Calculated properties

Ga3In2As4Sb (Imm2)
functional: HSE12s
calculated band gap: 0.42 eV

monoclinic YCuSnSe₂S (#9)
functional: DFT-HSE06
calculated band gap: 1.70 eV

hexagonal Zr₂InN (#194), (0001) plane strained biaxially by -0.75%
functional: DFT-HSE06
calculated band gap: 0.00 eV

trigonal LaScNi₂Sn₂ (#164)
functional: PBEsol+DMFT
calculated band gap: 0.00 eV

hexagonal La2O3 (P-3m1), +2.4% shear strain between [0001] and [11-20]
functional: evGW0@r2SCAN
calculated band gap: 5.71 eV
measured: unstrained La2O3 (P-3m1): band gap = 6.0 eV (approximate)

chalcopyrite BeSnAs2 (I-42d)
functional: sX-LDA
calculated band gap: 1.08 eV

cubic CaCu₄In (#216), uniaxial [001] strain of +0.75%
functional: DFT-PBEsol
calculated band gap: 0.00 eV

SnGeSi6 (P-42m), +1.2% biaxial strain in the (001) plane
functional: DFT-HSE06
calculated band gap: 0.77 eV

monoclinic ordered Cd₀.₂₅Hg₀.₇₅O (#6), (010) plane strained biaxially by +2%
functional: HSE06+D3(BJ)
calculated band gap: 1.35 eV

tetragonal TiWGeSi₃ (#99)
functional: DFT-HSE06
calculated band gap: 0.00 eV

Lu4TeS5 (Pm)
functional: r2SCAN+D3(BJ)
calculated band gap: 1.01 eV

monoclinic Ta₃Nb₃As₃SbP₂ (#5)
functional: DFT-PBEsol
calculated band gap: 0.00 eV